Crystal & Space group & Theory & Magnetic anisotropy constant K [MJ/m³] & Magnetic anisotropy energy (MAE) [meV per magnetic atom] \\
\hline
V-Mo-Fe compound V$_{4}$Mo$_{3}$Fe & P4/mmm, tetragonal & r²SCAN with spin–orbit coupling & -0.17 & -0.040 \\